amorphous ternary oxide containing indium and gallium in a mole ratio of 1 to 2, O atom (bonded to 3 Ga; 3.86 Å from the defect) at interstitial H (charge -1; as a hydroxyl; nearest metals Ga at 2.4 Å, Ga at 2.5 Å, Ga at 2.6 Å, Ga at 2.6 Å and In at 2.8 Å) / DFT-r2SCAN (remark: not checked against measurements; a learned potential made the glass; metals trap two of the electrons, and in HSE06 such forms are almost never as stable as charge +1; includes a lasting rearrangement of the glass; without the cell's charged background, about 0.2 eV higher per unit of positive charge; with the core hole its sign may differ) / O 1s BE shift (initial state only) vs. mean O BE of the defect-free film: 0.67 eV / initial-state O 1s core-level binding energy shift relative to the same atom in the defect-free structure: -0.11 eV
Ni2Al3 [P-3m1, #164], vacancy-assisted rhodium migration, on the Al sublattice, in a pair with one Al vacancy / DFT-r2SCAN (remark: not checked against measurements; the host rearranges differently round the pair and the lone vacancy; in the lowest pair an atom of Ni has filled the Al vacancy and left its own site empty) / vacancy–solute binding energy, positive for attraction: 0.30 eV
an antiparallel bilayer of CdCl2 on GaSe with its upper layer shifted 5/12 of the cell's long diagonal from AbbA AcB stacking, sites lettered from the bottom, anions in capitals, strained to a common lattice, AbbA BaC is at 1/3 / r²SCAN+rVV10 (remark: not checked against measurements) / relative stacking energy (AbbA BaC set to zero): 7.60 meV per unit cell / spacing of the atomic planes bounding the van der Waals gap: 3.234 angstrom / electrostatic potential step Δφ across the slab (vacuum above minus below): 42.0 mV
PZT 50/50 [R3m, #160], lead-site iron, 3a site, 9-fold coordinated by O, average neighbour distance 2.77 Å, at the chemical potentials giving the lowest formation energy, μ_Fe = -0.53 eV and μ_Pb = 0 eV referenced to the elements / r²SCAN with HSE06 band edges (remark: a lower state may be missing; not checked against measurements) / defect formation energy with EF halfway between the VBM and CBM: 1.27 eV